Calculated properties

compound & space group & functional & volume [Å³/atom] \\
\hline
Sn$_{2}$GeC & P3m1, trigonal & GGA-PBEsol & 21.7 \\